Calculated properties

Q: What does DFT-r2SCAN give for AlReSi (Fdd2)?
A: The crystal density is 9.97 g/cc and the cohesive energy Ec is 5.65 eV/atom.

Q: What does DFT-r2SCAN give for Lu5Ni2Sb (I4/mcm)?
A: The crystal density is 10.34 g/cc, the cohesive energy Ec is 4.75 eV/atom and the DOS at the Fermi level is 0.75 per eV per atom.